{"formula": "InScGaAl2N5", "sg": "Cm, monoclinic", "xc": "GGA-PBEsol", "mean atomic volume [Å³/atom]": 12}